DFT results

bond-order (force field) gives Cd4TeSe3 [P-43m] a highest Γ-point phonon frequency of the simulation cell of 223.2 cm-1 and an E_mix (ref. CdSe and CdTe, both F-43m) of 4.681 meV per atom.

PET-OMat-S (machine-learned potential) gives CoMg2In2 [No. 123] a highest Γ-point phonon frequency of the simulation cell of 371.8 cm-1.

PET-MAD-S 1.6 (machine-learned potential) predicts that Cd5STe2Se2 [No. 8] has a highest Γ-point phonon frequency of the simulation cell of 203.6 cm-1.

PET-OMat-S (machine-learned potential) gives V2Cr2Al5 [No. 71] a highest Γ-point phonon frequency of the simulation cell of 372.2 cm-1.

EAM (force field) gives Ti4Ni3Ag5Al4 [No. 215] a highest Γ-point phonon frequency of the simulation cell of 263.1 cm-1 and an E_mix (ref. TiAg2Al and TiNi2Al, both Fm-3m) of 50.27 meV per atom.

SevenNet-0 (machine-learned potential) predicts that Cs2RuF2IBr3 [Fmm2] (remark: doubtful: it relaxed to a cell whose proportions differ from the given one's by over 8%) has a highest Γ-point phonon frequency of the simulation cell of 528.1 cm-1 and an E_mix (ref. Cs2RuF2Br4 and Cs2RuF2I4, both I4/mmm) of -2.694 meV per atom.

EAM (force field) gives TiAlCu3 [R3m] a highest Γ-point phonon frequency of the simulation cell of 282.9 cm-1.

MACE-MPA-0 (machine-learned potential) predicts that Cs3RbOBr2 [No. 71] has a highest Γ-point phonon frequency of the simulation cell of 203.0 cm-1 and an E_mix (ref. Rb4OBr2 and Cs4OBr2, both I4/mmm) of -7.821 meV per atom.

MACE-MPA-0 (machine-learned potential) gives Al4CS4 [No. 36] a highest Γ-point phonon frequency of the simulation cell of 702.3 cm-1.

hybrid DFT (HSE06) predicts that Ru3Ga [P63/mmc] has a highest Γ-point phonon frequency of the simulation cell of 256.6 cm-1.

PET-OMat-S (machine-learned potential) gives Na2PuCl6 [No. 12] a highest Γ-point phonon frequency of the simulation cell of 281.3 cm-1.

PET-MAD-S 1.6 (machine-learned potential) gives AgBC4P4 [No. 215] a highest Γ-point phonon frequency of the simulation cell of 1535 cm-1.

SevenNet-0 (machine-learned potential) gives BaSrCaRuO6 [F-43m] (remark: not the ground state) a highest Γ-point phonon frequency of the simulation cell of 728.1 cm-1.

DFT (r2SCAN) predicts that Zn12SiGe5O24 [No. 1] has a highest Γ-point phonon frequency of the simulation cell of 919.8 cm-1 and an E_mix (ref. Zn2SiO4 and Zn2GeO4, both R-3) of 1.383 meV per atom.

DFT (r2SCAN) gives SrTeH6 [No. 12] a highest Γ-point phonon frequency of the simulation cell of 1641 cm-1.

PET-MAD-S 1.6 (machine-learned potential) predicts that Sn2Ge8Se3S3Te4 [No. 38] has a highest Γ-point phonon frequency of the simulation cell of 259.2 cm-1.